First-principles data

- Gd4Ba3O9 [R3, #146]: DFT-r2SCAN computed band gap 3.5 eV
- Tl2AuPTe4 [I-42m]: r²SCAN+rVV10 density 7.92 g/cm³, cohesive energy 2.83 eV/atom, states at Fermi level 0.113 per eV per atom
- BSF [Cm, #8]: rev-vdW-DF2 computed band gap 3.0 eV
- Cs2AgYI6 [Fm-3m]: DFT-r2SCAN magnetic moment 0.0 μB/atom
- Pt3Ti2 [I4_1/a, #88]: DFT-PBE density 14.42 g/cm³, energy above competing phases 32 meV/atom, cohesive energy 6.35 eV/atom, states at Fermi level 0.56 per eV per atom
- copper(II) tetracyanonickelate [Cmcm, #63]: r²SCAN+rVV10 density 2.60 g/cm³, energy above competing phases 406 meV/atom, cohesive energy 5.52 eV/atom
- K2Ag4S3 [C2/m]: DFT-PBE density 4.73 g/cm³, energy above competing phases 31 meV/atom, cohesive energy 2.83 eV/atom
- AuNa3S2 [R-3c, #167]: DFT-PBE computed band gap 2.3 eV
- Ba2PbTiO6 [Fm-3m]: DFT-PBE density 7.15 g/cm³, energy above competing phases 19 meV/atom, cohesive energy 5.45 eV/atom
- tantalum oxide nitride [Pca2_1, #29]: DFT-r2SCAN formation energy -2.1 eV/atom
- Pt3Tl2Se2S2 [P2/m, #10]: r²SCAN+rVV10 bulk modulus 64 GPa
- Ni3Sn-type Mg0.75Cd0.25: DFT-r2SCAN volume 21 Å³/atom
- RbNa2BP2 [I4/mmm]: r²SCAN+rVV10 volume 26 Å³/atom
- LuTlS2 [P-3m1, #164]: DFT-HSE06 magnetic moment 0.0 μB/atom
- Na2LiNiH6 [Fm-3m]: DFT-r2SCAN formation energy -0.2 eV/atom
- Pt2TeCl4 [Pm, #6]: DFT-HSE06 computed least direct gap 2.89 eV